According to transition-state theory on ωB97M-V//r2SCAN+rVV10, the reaction aniline → NHPh* + H* (by N-H scission, opening one of the surface's Si-O bonds) on α-cristobalite SiO2(101) (Si-H coverage 4.9 nm⁻²) (1.63 nm² cell, gas at 10 Pa) (remark: r2SCAN+rVV10 missed its lab check on sticking probabilities; the product can fall back, so it assumes a further step that takes 1 s; with estimated vibrations) has a log10 of the net turnover frequency in s⁻¹ at 150 °C, neglecting competing reactions of -24.4, a log10 of the net turnover frequency in s⁻¹ at 250 °C, neglecting competing reactions of -22.4, a log10 of the net turnover frequency in s⁻¹ at 350 °C, neglecting competing reactions of -21.0 and a log10 of the net turnover frequency in s⁻¹ at 450 °C, neglecting competing reactions of -19.9. According to r2SCAN+rVV10//rev-vdW-DF2, AlH2F* → AlH2* + F* on Al/Co-terminated CoAl(110) (remark: this method puts whole depositions too far uphill; the slab's lower magnetic state isn't used) has a reaction energy for separately adsorbed reactants and products of 1.42 eV.